Within LDA, Au1 Cd1 Sb1 [P4/nmm] (at p = 2 GPa) is found to have a density of states at the Fermi level of 0.263 states/eV per atom.
Pt1 Si2 Zn1 [P-3m1] was studied in LDA, where its density of states at the Fermi level equals 0.418 states/eV per atom and its mean Fermi velocity equals 7.652 10⁵ m/s.